magnesium mercury zinc selenide (Mg3HgZnSe5) (R3m)
functional: DFT (PBEsol)
energy of formation: -0.88 eV per atom

barium tungsten copper oxide (Ba2WCuO6) (I4/mmm)
functional: DFT (PBEsol)
energy of formation: -2.35 eV per atom

NaBaHgBi intermetallic (F-43m)
functional: MACE-MPA-0 (machine-learned potential)
energy of formation: -0.61 eV per atom

barium titanium oxide (Ba3TiO5) (P-43m)
functional: MS2
energy of formation: -2.89 eV per atom